Simulation summary

With r2SCAN+D3(BJ), we obtain for cubic AsTe (Fm3̄m) a N(E) within ~0.2 eV of EF of 0.482 states/eV per atom and a ⟨vF⟩ of 15.67 10⁵ m/s. With GGA-PBEsol, we obtain for cubic SrPb₃ (Pm3̄m) (remark: doubtful) a ⟨vF⟩ of 5.496 10⁵ m/s. With SevenNet-l3i5+D3(BJ) (machine-learned potential), we obtain for orthorhombic MgZnHgTe₃ (Imm2) (ε_biax = -1% in the (001) plane) a volume of 32.0 Å³/atom. With GGA-PBE, we obtain for cubic Mn₃GaN (Pm3̄m) (under +3.6% shear between [110] and [001]) an average nearest-neighbour interatomic distance of 2.036 Å, a shortest Mn–neighbor distance in the first coordination shell of 1.886 Å and a longest Mn–neighbour distance in the first coordination sphere of 1.887 Å. With r²SCAN, we obtain for rhombohedral AgScS₂ (R3m) a lowest zone-center optical phonon frequency (negative if imaginary) of 37.53 cm^-1. With GGA-PBEsol, we obtain for tetragonal Cu₂CdSiSe₄ (I4̄) (+1% uniaxial strain parallel to [001]) an effective mass of electrons of 0.06 m_0. Calculations on tetragonal TiTaNbIr₉ (P4mm) with GGA-PBEsol yield a N(E) within ~0.4 eV of EF of 0.501 states/eV per atom. With HSE06@PBE, we obtain for LiTaS3 (R3c) a theoretical bandgap of 1.86 eV.